Computed values

| Formula | Case | Functional | Remark | Arrhenius activation energy at 250 °C, relative to the adsorbed state [eV] | lg(k/s⁻¹) for the reaction starting from the adsorbed state, 250 °C | log10 of the reactive sticking coefficient at 250 °C |
|---|---|---|---|---|---|---|
| bare Cu(111) | reaction [C7H8N]* + HfCl4 → Cl* + [C7H8N]HfCl3 at a full inhibitor layer of p-toluidine (bound by toluidine → C7H8N* + ½ H2; 4.0 per nm²), 1.48 nm² cell, gas at 10 Pa | transition-state theory on rev-vdW-DF2//r2SCAN+rVV10 | not checked against measurements; from a constrained structure, not a true saddle; the top may be a constrained point on the way into the layer; with estimated vibrations | 0.66 | 5.7 | -8.9 |